Computed values

1. Zr2N2Se in P-3m1: r2SCAN meta-GGA nearest neighbours (Zr–N) 2.15 Å, nearest neighbours (Zr–Se) 2.92 Å
2. GaCr<sub>6</sub>ScGe<sub>5</sub> in Pm, No. 6: r2SCAN meta-GGA nearest neighbours (Cr–Cr) 2.48 Å, nearest neighbours (Cr–Ge) 2.54 Å, nearest neighbours (Cr–Ga) 2.59 Å, nearest neighbours (Ge–Ge) 2.63 Å, nearest neighbours (Sc–Ge) 2.85 Å
3. ZrGe in Fm-3m, No. 225: r2SCAN meta-GGA nearest neighbours (Zr–Ge) 2.74 Å
4. IrNaRb<sub>3</sub>O<sub>4</sub> in C2/c, No. 15: r2SCAN meta-GGA nearest neighbours (Ir–O) 1.91 Å, nearest neighbours (Na–O) 2.27 Å, nearest neighbours (Rb–O) 2.82 Å
5. C12H22Si2 in P21/c: r²SCAN+rVV10 nearest neighbours (C–H) 1.09 Å, nearest neighbours (C–C) 1.39 Å, nearest neighbours (Si–C) 1.87 Å
6. Sc4Rh2Pd3 in P-3m1: r2SCAN meta-GGA nearest neighbours (Sc–Rh) 2.74 Å, nearest neighbours (Sc–Pd) 2.75 Å
7. Al<sub>4</sub>Ba<sub>3</sub> in Immm, No. 71: r2SCAN meta-GGA nearest neighbours (Al–Al) 2.65 Å, nearest neighbours (Ba–Al) 3.58 Å
8. AlPt<sub>2</sub>MgSr<sub>2</sub> in Ibam, No. 72: r2SCAN meta-GGA nearest neighbours (Pt–Al) 2.54 Å, nearest neighbours (Mg–Pt) 2.71 Å, nearest neighbours (Sr–Pt) 3.18 Å
9. Ag<sub>2</sub>ScY<sub>3</sub> in P4/mmm, No. 123: r2SCAN meta-GGA nearest neighbours (Y–Ag) 3.11 Å, nearest neighbours (Y–Sc) 3.47 Å
10. Au<sub>6</sub>Pd<sub>2</sub>Mn in C2/m, No. 12: r2SCAN meta-GGA nearest neighbours (Mn–Au) 2.80 Å, nearest neighbours (Pd–Au) 2.81 Å, nearest neighbours (Au–Au) 2.85 Å
11. Cr<sub>4</sub>InCuTe<sub>8</sub> in F-43m, No. 216: r²SCAN+rVV10 nearest neighbours (Cu–Te) 2.62 Å, nearest neighbours (Cr–Te) 2.73 Å, nearest neighbours (In–Te) 2.76 Å
12. VPdPt2 in I4/mmm: r2SCAN meta-GGA nearest neighbours (Pt–Pt) 2.73 Å, nearest neighbours (V–Pd) 2.73 Å
13. Fe<sub>3</sub>V<sub>4</sub>Y<sub>2</sub>C<sub>3</sub> in C2/c, No. 15: r2SCAN meta-GGA nearest neighbours (V–C) 2.01 Å, nearest neighbours (Y–C) 2.42 Å, nearest neighbours (Fe–Fe) 2.63 Å
14. Al<sub>2</sub>ZnPt<sub>2</sub>PdZr<sub>3</sub> in Amm2, No. 38: r2SCAN meta-GGA nearest neighbours (Pd–Al) 2.54 Å, nearest neighbours (Pd–Zn) 2.63 Å, nearest neighbours (Pt–Al) 2.69 Å, nearest neighbours (Zr–Pt) 2.80 Å
15. Zn<sub>2</sub>CuSeO<sub>6</sub> in C2/c, No. 15: r2SCAN meta-GGA nearest neighbours (Se–O) 1.79 Å, nearest neighbours (Zn–O) 1.93 Å, nearest neighbours (Cu–O) 1.96 Å
16. V<sub>4</sub>NbN<sub>2</sub> in C2/m, No. 12: r2SCAN meta-GGA nearest neighbours (V–N) 1.97 Å, nearest neighbours (Nb–V) 2.77 Å
17. VSb in Pmma: r²SCAN+rVV10 nearest neighbours (V–V) 2.60 Å, nearest neighbours (V–Sb) 2.62 Å
18. Ac<sub>2</sub>SiBr<sub>2</sub> in P-3m1, No. 164: r²SCAN+rVV10 nearest neighbours (Ac–Si) 3.18 Å, nearest neighbours (Ac–Br) 3.20 Å
19. NiRhPd in Pmm2: r2SCAN meta-GGA nearest neighbours (Ni–Rh) 2.47 Å, nearest neighbours (Ni–Pd) 2.51 Å, nearest neighbours (Pd–Pd) 2.68 Å
20. Ga<sub>7</sub>Ag<sub>3</sub>Mg in P3m1, No. 156: r2SCAN meta-GGA nearest neighbours (Ag–Ga) 2.71 Å, nearest neighbours (Ga–Ga) 2.74 Å, nearest neighbours (Mg–Ag) 2.84 Å
21. W<sub>2</sub>Tl<sub>2</sub>O<sub>7</sub> in P2<sub>1</sub>/c, No. 14: r2SCAN meta-GGA nearest neighbours (W–O) 1.76 Å, nearest neighbours (Tl–O) 2.66 Å
22. Mg2HF3 in Amm2: r2SCAN meta-GGA nearest neighbours (Mg–H) 1.93 Å, nearest neighbours (Mg–F) 1.98 Å
23. AgKRbI<sub>3</sub> in P2<sub>1</sub>/m, No. 11: r²SCAN+rVV10 nearest neighbours (Ag–I) 2.85 Å, nearest neighbours (K–I) 3.41 Å, nearest neighbours (Rb–I) 3.57 Å
24. Sr2AgGa7 in P-4m2: r2SCAN meta-GGA nearest neighbours (Ga–Ga) 2.54 Å, nearest neighbours (Ag–Ga) 2.64 Å, nearest neighbours (Sr–Ga) 3.36 Å
25. IrRhSi in F-43m, No. 216: r2SCAN meta-GGA nearest neighbours (Ir–Si) 2.42 Å, nearest neighbours (Rh–Si) 2.42 Å
26. ScAc<sub>3</sub>Na<sub>4</sub>S<sub>8</sub> in R-3m, No. 166: r²SCAN+rVV10 nearest neighbours (Sc–S) 2.70 Å, nearest neighbours (Na–S) 2.92 Å, nearest neighbours (Ac–S) 2.94 Å
27. Sn<sub>6</sub>Ti<sub>5</sub>Zr<sub>5</sub> in Amm2, No. 38: r2SCAN meta-GGA nearest neighbours (Ti–Ti) 2.78 Å, nearest neighbours (Ti–Sn) 2.81 Å, nearest neighbours (Zr–Sn) 2.88 Å
28. RuYB in P-6m2, No. 187: r2SCAN meta-GGA nearest neighbours (Ru–B) 2.10 Å, nearest neighbours (Y–Ru) 2.99 Å
29. tetragonal CsTl(SH)$_{2}$ in I4/m: r²SCAN+rVV10 nearest neighbours (H–S) 1.36 Å, nearest neighbours (Tl–S) 3.15 Å, nearest neighbours (Cs–S) 3.50 Å
30. Ba2Mn2S5 in P4/mmm: r2SCAN meta-GGA nearest neighbours (Mn–S) 2.31 Å, nearest neighbours (Ba–S) 3.20 Å
31. Co<sub>4</sub>ZrB<sub>4</sub> in P4<sub>2</sub>/n, No. 86: r2SCAN meta-GGA nearest neighbours (B–B) 1.76 Å, nearest neighbours (Co–B) 2.00 Å, nearest neighbours (Zr–B) 2.77 Å
32. Ag<sub>2</sub>Nb<sub>3</sub> in I4/mmm, No. 139: r2SCAN meta-GGA nearest neighbours (Ag–Ag) 2.80 Å, nearest neighbours (Nb–Nb) 2.81 Å